Computed values

Be2Cd3STe4 (Cm)
functional: DFT-LDA
remark: doubtful
m_h* (harmonic average over directions): 0.256 m_e

strontium oxide (P6_3/mmc)
functional: r2SCAN+SOC
m_h* (harmonic average over directions): 0.842 m_e

nitrous oxide (Pnma), at 8 GPa
functional: GLLB-SC
remark: doubtful
m_h* (harmonic average over directions): 3.756 m_e

BiGaSeO6 (P312), on the lattice of BiGaTeO6
functional: DFT-LDA
m_h* (harmonic average over directions): 0.586 m_e

CeNF (R-3m)
functional: GGA-PBEsol
m_h* (harmonic average over directions): 1.476 m_e
G_Hill: 62.62 GPa
isotropic Young's modulus in the Voigt–Reuss–Hill (VRH) scheme: 162.5 GPa
C11: 226.7 GPa
C12: 102.1 GPa

C5N4 (R3c), at 1 GPa
functional: HSE06+D3
remark: doubtful
m_h* (harmonic average over directions): 3.465 m_e

HgMg5S4Te2 (P3m1)
functional: MS0
m_h* (harmonic average over directions): 0.521 m_e

CaKSbCl6 (P312)
functional: r²SCAN
remark: doubtful: two programs disagree under PBEsol
m_h* (harmonic average over directions): 5.030 m_e

GaAuNa2F6 (C2/m), -0.5% (100) biaxial strain
functional: GGA-PBEsol
remark: doubtful
m_h* (harmonic average over directions): 4.720 m_e

Rb2TeSeS4 (P1), -1.2% uniaxial strain along [001]
functional: GGA-PBEsol
remark: doubtful
m_h* (harmonic average over directions): 1.222 m_e

LuSbO3 (R3m)
functional: HSE
m_h* (harmonic average over directions): 2.003 m_e
G_Hill: 28.87 GPa
isotropic Young's modulus in the Voigt–Reuss–Hill (VRH) scheme: 76.90 GPa
VRH Poisson's ratio: 0.332
polycrystalline longitudinal elastic wave velocity v_l: 4.128 km s⁻¹
transverse wave speed c_T in a polycrystalline solid: 2.071 km s⁻¹

Ga4In3P6As (R3m)
functional: GGA-PBEsol
m_h* (harmonic average over directions): 0.163 m_e

CsGeSbI6 (P-31m)
functional: r²SCAN
m_h* (harmonic average over directions): 1.311 m_e
energy relative to the P312 ordering: 57.39 meV per atom

ordered In0.5Al0.5BAs2 (I-42m)
functional: WC
m_h* (harmonic average over directions): 0.145 m_e

Ga3Ra2BaSi3H3 (R3)
functional: GGA-PBEsol
m_h* (harmonic average over directions): 0.462 m_e
G_Hill: 39.44 GPa
isotropic Young's modulus in the Voigt–Reuss–Hill (VRH) scheme: 94.14 GPa
C11: 123.6 GPa
C12: 23.45 GPa

MnCa2O3 (Immm), under uniaxial strain of +3.6% in the [010] direction
functional: GGA-PBEsol
remark: doubtful
m_h* (harmonic average over directions): 5.249 m_e

ordered Cd0.5Zn0.5Te (P-4m2), under uniaxial strain of +1% in the [110] direction
functional: AM05
m_h* (harmonic average over directions): 0.175 m_e

monoclinic zirconia, -4.5% uniaxial deformation along [001], cell otherwise fixed
functional: GGA-PBEsol
remark: doubtful
m_h* (harmonic average over directions): 1.642 m_e

C2H4N2S2 (P2_1/c), at 3 GPa
functional: vdW-DF2
remark: doubtful
m_h* (harmonic average over directions): 2.317 m_e

Al2NP (Pmma)
functional: TASK
remark: doubtful: the cells may differ in a second way, such as a distortion that only some of them made, so their differences needn't come from the stated change
m_h* (harmonic average over directions): 0.313 m_e

Al2InAs2Sb (Cm)
functional: vdW-DF-cx
m_h* (harmonic average over directions): 0.139 m_e

C7H5P (Pc), +1% uniaxial strain along [010]
functional: rVV10
remark: doubtful
m_h* (harmonic average over directions): 2.400 m_e

C14H12N2O4 (P-1), +1.6% biaxial strain in the (001) plane, other dimensions held
functional: r2SCAN+rVV10
remark: doubtful
m_h* (harmonic average over directions): 3.700 m_e

B2PN (Amm2)
functional: DFT-LDA
m_h* (harmonic average over directions): 0.700 m_e

TiZrThO6 (Cm), under uniaxial strain of -1.6% in the [100] direction
functional: r²SCAN
m_h* (harmonic average over directions): 1.571 m_e
elastic strain energy: 1.636 meV per atom
longitudinal stress in uniaxial tension (+) or compression (−): -2.356 GPa

SnHf2SSe5 (P3m1)
functional: MGGAC
m_h* (harmonic average over directions): 0.336 m_e

SrZrTeO6 (P312), at 3 GPa
functional: TPSS
m_h* (harmonic average over directions): 5.877 m_e
median ħω of optical transitions: 8.957 eV

Sn3S2Se4 (P3m1)
functional: mBEEF
m_h* (harmonic average over directions): 0.649 m_e

KSbN2 (Fd-3m)
functional: r2SCAN+rVV10
remark: doubtful
m_h* (harmonic average over directions): 1.562 m_e

AuSb3O6 (P2/m)
functional: GGA-PBEsol
remark: doubtful: the gap is so narrow that the bands may be inverted
m_h* (harmonic average over directions): 1.692 m_e

CsFr3BrCl3 (Amm2)
functional: r2SCAN+rVV10
remark: doubtful
m_h* (harmonic average over directions): 1.637 m_e

acetonitrile (P2_1/c), at 6 GPa
functional: rVV10
m_h* (harmonic average over directions): 2.511 m_e